First-principles data

Compound & Space group & Case & Functional & Result & measured \\
\hline
trigonal hafnium monocarbide & P3m1 & - & rev-vdW-DF2 & calculated density 11.18 g/cm^3; average distance from each atom to its closest neighbor 2.042 angstrom; unit-cell edge length a 3.198 angstrom; length of lattice vector c 9.589 angstrom; mean first-shell distance ⟨R⟩ for the Hf site 2.146 angstrom & HfC (rocksalt, Fm-3m): density 12.3 g/cm³ (298 K) \\
orthorhombic Al2 N1 P1 & Ima2 & - & GGA-PBEsol & calculated density 2.755 g/cm^3; average distance from each atom to its closest neighbor 2.032 angstrom; unit-cell edge length a 6.878 angstrom; unit-cell parameter b 7.000 angstrom; length of lattice vector c 9.911 angstrom & - \\
orthorhombic O8 Si1 Sn1 W2 & Imm2 & - & GGA-PBEsol & calculated density 8.353 g/cm^3; average distance from each atom to its closest neighbor 1.871 angstrom; unit-cell edge length a 6.352 angstrom; unit-cell parameter b 6.492 angstrom; length of lattice vector c 6.194 angstrom; mean bond length between the W site and its 6 nearest neighbours 2.011 angstrom & - \\
tetragonal lanthanum niobate & P$\bar{4}$m2 & - & GGA-PBEsol & calculated density 6.644 g/cm^3; average distance from each atom to its closest neighbor 2.150 angstrom; unit-cell edge length a 3.605 angstrom; length of lattice vector c 5.690 angstrom; mean bond length between the La site and its 4 nearest neighbours 2.277 angstrom & LaNbO4 (monoclinic, C2/c): density 5.906 g/cm³ (powder, X-ray density, XRD unit cell) \\
orthorhombic Cr4 O5 & Cmcm & - & GGA-PBE & calculated density 5.313 g/cm^3; average distance from each atom to its closest neighbor 2.025 angstrom; unit-cell edge length a 2.937 angstrom; unit-cell parameter b 9.806 angstrom; length of lattice vector c 12.50 angstrom; mean first-shell distance ⟨R⟩ for the Cr site 2.101 angstrom & - \\
rock-salt titanium mononitride & Fm$\bar{3}$m & under uniaxial strain of +1% in the [001] direction & GGA-PBE & calculated density 5.329 g/cm^3; average distance from each atom to its closest neighbor 2.120 angstrom; minimum first-shell distance around N 2.120 angstrom; largest N–ligand distance in the first coordination shell 2.145 angstrom; strain averaged over the two transverse directions -0.177 % & unstrained TiN (face-centred cubic, Fm-3m): density 5.43 g/cm³ \\
PbCaZr2O6 & Cmmm & - & r2SCAN meta-GGA & calculated density 6.366 g/cm^3; average distance from each atom to its closest neighbor 2.186 angstrom; unit-cell edge length a 8.106 angstrom; unit-cell parameter b 8.115 angstrom; length of lattice vector c 4.170 angstrom; mean bond length between the Pb site and its 8 nearest neighbours 2.730 angstrom & - \\
1T-platinum diselenide & - & - & PBE+D3(BJ) & calculated density 9.881 g/cm^3; average distance from each atom to its closest neighbor 2.526 angstrom; unit-cell edge length a 3.773 angstrom; length of lattice vector c 4.813 angstrom; mean bond length between the Pt site and its 6 nearest neighbours 2.526 angstrom & density 9.53 g/cm³, a = 3.732, c = 5.072 Å (CdI2 type) \\
La2NiTiO6 & Fm-3m & - & GGA-PBEsol & calculated density 6.871 g/cm^3; average distance from each atom to its closest neighbor 2.084 angstrom; unit-cell edge length a 7.744 angstrom; mean bond length between the Ni site and its 6 nearest neighbours 1.957 angstrom & - \\
monoclinic Al1 Ga1 P2 & Cm & - & GGA-PBEsol & calculated density 3.246 g/cm^3; average distance from each atom to its closest neighbor 2.358 angstrom; unit-cell edge length a 14.31 angstrom; unit-cell parameter b 3.848 angstrom; length of lattice vector c 6.662 angstrom; conventional unit-cell parameter β 117.7 degrees & - \\
tetragonal Ca2 Ga1 Li1 O4 & P4/mmm & - & GGA-PBE & calculated density 3.720 g/cm^3; average distance from each atom to its closest neighbor 2.064 angstrom; unit-cell edge length a 3.901 angstrom; length of lattice vector c 6.477 angstrom; mean bond length between the Ga site and its 4 nearest neighbours 1.951 angstrom & - \\
InGa3Sb4 & I-42m & I-42m order & r2SCAN meta-GGA & calculated density 5.545 g/cm^3; average distance from each atom to its closest neighbor 2.682 angstrom; unit-cell edge length a 6.245 angstrom; length of lattice vector c 24.91 angstrom & - \\